Simulation summary

[GGA-PBEsol] Mg2YLu2In [P3m1]: longitudinal speed of sound in a polycrystal = 3.747 km/s, transverse speed of sound in a polycrystal = 2.124 km/s, elastic Debye temperature = 241.0 K
[GGA-PBEsol] Ta2HfNbC2 [P-1]: longitudinal speed of sound in a polycrystal = 5.233 km/s, transverse speed of sound in a polycrystal = 2.726 km/s, elastic Debye temperature = 375.7 K
[GGA-PBEsol] AuCaNi [Imma, #74]: longitudinal speed of sound in a polycrystal = 4.169 km/s, transverse speed of sound in a polycrystal = 2.176 km/s, elastic Debye temperature = 279.1 K
[SevenNet-l3i5 (machine-learned potential)] AuIK2 [Fm-3m, #225]: longitudinal speed of sound in a polycrystal = 2.166 km/s, transverse speed of sound in a polycrystal = 0.924 km/s, elastic Debye temperature = 92.33 K
[PET-OMAD-S (machine-learned potential)] LaScCu2 [Fm-3m]: longitudinal speed of sound in a polycrystal = 3.638 km/s, transverse speed of sound in a polycrystal = 1.251 km/s, elastic Debye temperature = 155.7 K
[GGA-PBEsol] PdPt5Sn2 [I4/mmm, #139]: longitudinal speed of sound in a polycrystal = 4.318 km/s, transverse speed of sound in a polycrystal = 2.057 km/s, elastic Debye temperature = 273.4 K
[MACE-MPA-0 (machine-learned potential)] Sc3InO [Pm-3m]: longitudinal speed of sound in a polycrystal = 5.947 km/s, transverse speed of sound in a polycrystal = 3.513 km/s, elastic Debye temperature = 442.5 K
[LDA] Ta3NbCo4Si4 [P-43m]: longitudinal speed of sound in a polycrystal = 6.378 km/s, transverse speed of sound in a polycrystal = 3.566 km/s, elastic Debye temperature = 488.2 K
[AM05] BaSrAgBi [F-43m]: longitudinal speed of sound in a polycrystal = 2.913 km/s, transverse speed of sound in a polycrystal = 1.690 km/s, elastic Debye temperature = 172.9 K
[GGA-PBEsol] CIn3N3Si [Pm, #6]: longitudinal speed of sound in a polycrystal = 6.279 km/s, transverse speed of sound in a polycrystal = 3.405 km/s, elastic Debye temperature = 471.8 K
[GGA-PBEsol] V7Cr [P-4m2]: longitudinal speed of sound in a polycrystal = 6.054 km/s, transverse speed of sound in a polycrystal = 2.044 km/s, elastic Debye temperature = 294.8 K
[GGA-PBEsol] B4MoSi [Immm, #71]: longitudinal speed of sound in a polycrystal = 9.802 km/s, transverse speed of sound in a polycrystal = 6.154 km/s, elastic Debye temperature = 984.5 K
[GGA-PBEsol] N10Nb5Ta [Cm, #8]: longitudinal speed of sound in a polycrystal = 7.472 km/s, transverse speed of sound in a polycrystal = 3.775 km/s, elastic Debye temperature = 540.5 K
[GGA-PBEsol] AuCuZr4 [Cmmm, #65]: longitudinal speed of sound in a polycrystal = 4.573 km/s, transverse speed of sound in a polycrystal = 2.229 km/s, elastic Debye temperature = 276.0 K
[GGA-PBEsol] Be3MgSe4 [P-43m, #215]: longitudinal speed of sound in a polycrystal = 5.373 km/s, transverse speed of sound in a polycrystal = 2.932 km/s, elastic Debye temperature = 364.2 K
[GGA-PBEsol] Al2Nb3V3 [I4mm, #107]: longitudinal speed of sound in a polycrystal = 5.922 km/s, transverse speed of sound in a polycrystal = 2.768 km/s, elastic Debye temperature = 373.4 K
[GGA-PBEsol] GeSi3V4 [R3, #146]: longitudinal speed of sound in a polycrystal = 7.363 km/s, transverse speed of sound in a polycrystal = 4.006 km/s, elastic Debye temperature = 563.2 K
[MACE-MPA-0 (machine-learned potential)] MgIrRhAl [F-43m]: longitudinal speed of sound in a polycrystal = 5.462 km/s, transverse speed of sound in a polycrystal = 3.075 km/s, elastic Debye temperature = 419.4 K
[GGA-PBEsol] GaNi4Ti [Cmmm, #65]: longitudinal speed of sound in a polycrystal = 6.196 km/s, transverse speed of sound in a polycrystal = 3.287 km/s, elastic Debye temperature = 473.8 K
[r²SCAN] MgHf3ZrZn [I4/mmm]: longitudinal speed of sound in a polycrystal = 3.968 km/s, transverse speed of sound in a polycrystal = 2.165 km/s, elastic Debye temperature = 259.8 K
[GGA-PBEsol] CrIr6Mo2Zn3 [Cmmm, #65]: longitudinal speed of sound in a polycrystal = 5.274 km/s, transverse speed of sound in a polycrystal = 2.889 km/s, elastic Debye temperature = 400.1 K
[GGA-PBEsol] Na2YScSe3S [Pm]: longitudinal speed of sound in a polycrystal = 4.551 km/s, transverse speed of sound in a polycrystal = 2.678 km/s, elastic Debye temperature = 310.7 K
[PET-OMAD-S (machine-learned potential)] Be2H6Ru [Fm-3m, #225]: longitudinal speed of sound in a polycrystal = 6.575 km/s, transverse speed of sound in a polycrystal = 3.385 km/s, elastic Debye temperature = 626.8 K
[optPBE-vdW] SrMgIn2 [Fm-3m]: longitudinal speed of sound in a polycrystal = 2.958 km/s, transverse speed of sound in a polycrystal = 1.348 km/s, elastic Debye temperature = 148.2 K